DFT results

| Formula | Case | Method | Remark | ¹⁷O quadrupolar coupling constant C_Q [MHz] | η$_Q$ |
|---|---|---|---|---|---|
| amorphous InGaZnO4 of low density (5.53 g/cm³) | O atom (bonded to 1 In, 1 Ga and 2 Zn; 2.46 Å from the defect) at interstitial H (charge -1; as H on metal; nearest metals Zn at 1.7 Å, In at 1.9 Å, Zn at 2.9 Å, In at 2.9 Å and In at 3.4 Å) | DFT-r2SCAN | such values missed their lab check; a learned potential made the glass; usually not the lowest form at this charge | 2.47 | 0.25 |